Computed values

When gaseous TiCl(NH2)3⁺ (doublet, cation of: triamidochlorotitanium) is calculated with ωB97X-D3(BJ), the θ_max(N–Ti–N) is 113 deg.
We ran ωB97X-D3(BJ) on gaseous TiCl(NH2)3⁻ (doublet, anion of: triamidochlorotitanium) and found that its θ_max(N–Ti–N) is 115 deg.